5-coordinate surface site on α-AlF3(01-12), reaction AlBr2* + F* + HBr(g) → AlBr3* + HF(g) at a top Al atom (originally bonded to 5 F), 1.92 nm² cell by HSE06-D3(BJ)//r²SCAN+rVV10 (remark: not checked against measurements; a state may be metastable) => energy change on ligand uptake 1.49 eV
fluorine-passivated α-Al2O3(0001) with 10.2 fluorine atoms per nm², reaction Al* + F* + HNMe2(g) → Al(NMe2)* + HF(g) at a top Al atom (originally bonded to 3 F and 3 O), in a rebuilt form of the surface, 1.37 nm² cell by rev-vdW-DF2//r²SCAN+rVV10 (remark: not checked against measurements; the starting site has a lower form; the surface has many rebuilt forms, and lower ones may exist) => energy change on ligand uptake 0.01 eV
β-ZrF4(100), reaction Zr(PMe3)* + PMe3(g) → Zr(PMe3)2* at a top Zr atom (originally bonded to 6 F), 1.54 nm² cell by ωB97M-V//r²SCAN+rVV10 (remark: not checked against measurements; a state may be metastable) => energy change on ligand uptake -0.47 eV
pristine monoclinic HfO2(-111), reaction Hf(tfac)* + Htfac(g) → Hf(tfac)2* + H* (on O) (tfac = trifluoroacetylacetonate) at a top Hf atom (originally bonded to 6 O), 1.31 nm² cell by r²SCAN+rVV10 (remark: not checked against measurements; a state may be metastable) => energy change on ligand uptake -2.37 eV